With HSE, we obtain for BaHfS3 in R-3c an enthalpy of formation of -2.04 eV per atom.